With PET-OMat-S (machine-learned potential), we obtain for tetragonal Mn4Al3GaGe4 (I4mm) an incompressibility of 118 GPa.